Simulation summary

BiLaBa2O6 (space group R-3)
functional: HSE06
E_form: -2.40 eV/atom